bilayer of a-ZrO2 on top of a-Al2O3, O vacancy (charge +2; 0.9 Å into the amorphous Al2O3 from the interface; nearest its centre are O at 1.7 Å, Zr at 2.5 Å and O at 2.7 Å) in a stack by PBEsol on HSE06 geometries (remark: atoms' shifts narrowly missed their lab check; one small model of the interface; includes a wider rearrangement of the stack; atoms move off their sites) → initial-state O 1s binding-energy shift caused by the defect (one atom 3.1 Å from the defect's centre, the 3rd highest in value of 3 sorts there) -0.36 eV, initial-state O 1s binding-energy shift caused by the defect (one atom 3.1 Å from the defect's centre, the 2nd highest in value of 3 sorts there) 0.47 eV, initial-state O 1s binding-energy shift caused by the defect (one atom 3.1 Å from the defect's centre, the highest in value of 3 sorts there) 0.81 eV, initial-state Al 2p binding-energy shift caused by the defect (one atom 3.1 Å from the defect's centre) 0.19 eV, initial-state O 1s binding-energy shift caused by the defect (one atom 3.2 Å from the defect's centre) 0.40 eV, initial-state Zr 3d binding-energy shift caused by the defect (one atom 3.2 Å from the defect's centre) 0.39 eV
the reaction CH3CCHCCH* → CH2CCHCCH* + H* on Sc/Si-terminated ScSi(010) (axes c < a < b) by r²SCAN+rVV10//rev-vdW-DF2 (remark: the same calculation in rev-vdW-DF2 missed its lab check) → activation barrier from the adsorbed reactant 0.84 eV
α-quartz GeO2, phosphorus-for-germanium substitution, charge +1, C2 symmetry, local vibrational mode: the 3rd highest of 9 by HSE06 at r²SCAN's lattice (remark: its lab check passed, but had no case like this) → harmonic wavenumber 1100 cm-1
bare amorphous Al2O3, surface Al atom (bonded to 5 O; 2.4 Å below the adsorbate-free surface's top heavy atom) beside intact adsorbed ZnEt2, coverage 0.90 per nm² by PBEsol ΔSCF on r²SCAN+rVV10 geometries (remark: its lab check passed, but had no case like this; one small patch, and a learned potential made the glass; its calibration, in a metal, may not carry over; at best metastable, as a reacted form is lower; a bond of the surface opens) → core-level Al 2p3/2 binding energy (from the vacuum level of the adsorbate-free surface, calibrated to one measured line) 80.23 eV
pristine p(2×2)-reconstructed Ge(100) with buckled dimers, O atom (bonded to H and C) of intact adsorbed EtCOOH, coverage 0.78 per nm² by HSE06 ΔSCF on r²SCAN+rVV10 geometries (remark: less sure, as electrons probably drifted into a level that the hole pulls down) → core-level O 1s binding energy (from the vacuum level of the adsorbate-free surface, calibrated to one measured line) 538.78 eV
α-cristobalite SiO2(101) with 4.9 single silanols per nm², band of the symmetric Si-C stretch of CH3 bonded to Si (mixed with the symmetric Si-O stretch of O bonded to two Si; one mode per cell) at the reacting site before the step O-SiMe3* + SiCl4 → O-SiCl3* + SiMe3Cl (earlier: SiMe3(NMe2) binds at O-H and loses NMe2 as HNMe2), 1.6 nm² cell by r²SCAN+rVV10 (remark: less sure, as it couples to atoms that were held) → share of the named motion in the band 72 %
Ga2O3 with an amorphous structure, Ga atom (bonded to 4 O; 3.80 Å from the defect) at interstitial H (charge -1; as a hydroxyl; nearest metals Ga at 2.5 Å, Ga at 2.5 Å, Ga at 2.7 Å, Ga at 3.2 Å and Ga at 3.2 Å) by r²SCAN (remark: such values missed their lab check; a learned potential made the glass; metals trap two of the electrons) → quadrupole coupling C_Q of ⁷¹Ga 16.3 MHz, field-gradient asymmetry η 0.43
lone Ni adatom on 1.5% biaxially compressed Ta(110) by r²SCAN+rVV10 (remark: not checked against measurements) → hopping diffusion barrier in the easiest direction 0.468 eV
F-terminated monoclinic HfO2(001) (7.6 bridging F/nm²), surface Hf atom (bonded to 4 O and 2 F, and to N of the adsorbate; 1.1 Å below the adsorbate-free surface's top heavy atom) beside intact adsorbed NF3, coverage 0.95 per nm² by HSE06 ΔSCF on r²SCAN+rVV10 geometries (remark: its lab check passed, but had no case like this; one of several forms of this termination; the surface is metastable, as it has a lower form; its calibration, in a metal, may not carry over; at best metastable, as a reacted form is lower; less sure for a transition metal in a compound) → core-level Hf 4f7/2 binding energy (from the vacuum level of the adsorbate-free surface, calibrated to one measured line) 22.75 eV
tetragonal TiAl3 [I4/mmm], D022 structure, in shear on (010) along [100], other stresses relaxed by RPBE → true shear stress (at 21% shear strain) 18.1 GPa, true shear stress (at 24.5% shear strain) 18.4 GPa, true shear stress (at 28% shear strain) 17.7 GPa
amorphous In-Ga-Zn oxide (In:Ga:Zn = 3:2:1), O atom (neighbours In at 2.10 Å (which has 6 O), In at 2.18 Å (6 O), In at 2.19 Å (5 O), In at 2.64 Å (6 O)), defect-free, quenched sample 8, 1 eV broadening, energy scale calibrated to ZnO's measured peak by r²SCAN with a full core hole (remark: not checked against measurements; a learned potential made the glass) → peak cross-section of the O K-edge absorption (1st of 2 peaks) 1.09 Mb, peak cross-section of the O K-edge absorption (2nd of 2 peaks) 0.68 Mb
gallium zinc oxide (amorphous, 2 Ga per 1 Zn), Ga atom (with a share of the trapped electrons; neighbours O at 1.92, 2.02 and 2.03 Å; nearest metal Zn at 2.49 Å; 3.87 Å from the defect) at an O vacancy holding one H (charge -1; as H on metal; the missing O was bonded to 2 Ga and 1 Zn; nearest metals Ga at 1.7 Å, Zn at 2.0 Å, Ga at 2.5 Å, Zn at 3.0 Å and Ga at 3.1 Å) by r²SCAN (remark: not checked against measurements; a learned potential made the glass; metals trap two of the electrons; without the cell's charged background, about 0.2 eV higher per unit of positive charge; with the core hole its sign may differ) → initial-state Ga 1s binding-energy shift (relative to its element's mean in the defect-free film) -0.21 eV, initial-state Ga 1s binding-energy shift (relative to the same atom without the defect) -0.02 eV